First-principles data

- ordered Hf0.5Zr0.5O2 [#7], tungsten substituting for hafnium (W_Hf), polar orthorhombic phase, Hf and Zr in alternate (001) planes, charge +1, spin 1/2, about C1 symmetry, nucleus: Hf with 7 O at 2.02 to 2.26 Å, 3.79 Å from the atom with the most spin: HSE06 net spin on the atom (in its Voronoi cell) 0.002 electrons, net d spin on the atom (in its PAW sphere) 0.002 electrons
- diamond-cubic Ge [Fd-3m], Pt on Ge's site, at the measured lattice, charge +1, spin 1/2, about C3v symmetry, nucleus: Ge with 4 Ge at 2.45 Å, 7.97 Å from the atom with the most spin, mean of 3 alike: r2SCAN on HSE06 geometries (remark: sensitive to the k-mesh) net spin on the atom (in its Voronoi cell) 0.013 electrons
- cassiterite (SnO2), gallium substituting for tin adjacent to zinc substituting for tin (Ga_Sn–Zn_Sn), charge -2, spin 1/2, about Cs symmetry, nucleus: Sn with 6 O at 1.99 to 2.14 Å, 2.14 Å from the atom with the most spin: HSE06 net spin on the atom (in its Voronoi cell) -0.006 electrons, net s spin on the atom (in its PAW sphere) -0.004 electrons, net p spin on the atom (in its PAW sphere) -0.008 electrons, net d spin on the atom (in its PAW sphere) -0.002 electrons, net f spin on the atom (in its PAW sphere) 0.002 electrons
- ZrSiO4 [I41/amd], vacancy of O next to a vacancy of O, charge -3, spin 1/2, about C1 symmetry, nucleus: O with 1 Si at 1.61 Å and 2 Zr at 2.18 to 2.42 Å, 3.73 Å from the atom with the most spin: r2SCAN on HSE06 geometries net spin on the atom (in its Voronoi cell) 0.019 electrons
- α-quartz SiO2 [P3221], C on O's site next to Zr on Si's site, charge +1, spin 1/2, about C1 symmetry, nucleus: Si with 3 O at 1.60 to 1.72 Å and 1 C at 1.82 Å, 1.82 Å from the atom with the most spin: DD-PBE0 on HSE06 geometries (remark: a lower, rearranged state exists) net spin on the atom (in its Voronoi cell) 0.038 electrons
- HfSiO4 [I41/amd], B on Si's site next to F on O's site, charge +1, spin 1/2, about Cs symmetry, nucleus: Si with 4 O at 1.62 to 1.63 Å, 3.2 Å from the atom with the most spin: PBEsol on HSE06 geometries net spin on the atom (in its Voronoi cell) -0.001 electrons
- 4H-SiC [P63mc], Re on Si's site, 4H polytype, charge 0, spin 1/2, on the hexagonal site of Si, about Cs symmetry, nucleus: Si with 4 C at 1.88 to 1.89 Å, 3.13 Å from the atom with the most spin: DD-PBE0 on HSE06 geometries (remark: a mean over unlike nuclei or directions) net spin on the atom (in its Voronoi cell) 0.018 electrons
- beta-Ga2O3 [C2/m], Tc on Ga's site, charge +2, spin 1, on the Ga site with 6 O at a mean 2.00 Å, about C1 symmetry, nucleus: Tc with 6 O at 1.84 to 2.05 Å, part of the defect and with the most spin: DD-PBE0 on HSE06 geometries net spin on the atom (in its Voronoi cell) 1.599 electrons
- cubic diamond (C), tungsten at a substitutional site (W_C), charge -1, spin 1/2, about D2d symmetry, nucleus: C with 4 C at 1.50 to 1.56 Å, 2.58 Å from the atom with the most spin, mean of 4 alike: r2SCAN on HSE06 geometries net spin on the atom (in its Voronoi cell) 0.025 electrons
- zinc-blende GaAs [F-43m], Ir on Ga's site, charge +1, spin 1/2, about C3v symmetry, nucleus: Ga with 4 As at 2.45 to 2.46 Å, 7.02 Å from the atom with the most spin, mean of 3 alike: DD-PBE0 on HSE06 geometries (remark: sensitive to the k-mesh) net spin on the atom (in its Voronoi cell) 0.004 electrons
- AlN, mercury substituting for aluminum (Hg_Al), charge +1, spin 1, about Cs symmetry, nucleus: Hg with 4 N at 2.11 to 2.26 Å, part of the defect, 2.26 Å from the atom with the most spin: r2SCAN on HSE06 geometries net spin on the atom (in its Voronoi cell) 0.183 electrons
- GaP, gold substituting for gallium (Au_Ga), charge +1, spin 3/2, about Td symmetry, nucleus: P with 3 Ga at 2.36 to 2.37 Å and 1 Au at 2.42 Å, 2.42 Å from the atom with the most spin, mean of 4 alike: HSE06 (remark: the ground state is unsure) net spin on the atom (in its Voronoi cell) 0.344 electrons, net s spin on the atom (in its PAW sphere) 0.010 electrons, net p spin on the atom (in its PAW sphere) 0.195 electrons, net d spin on the atom (in its PAW sphere) 0.004 electrons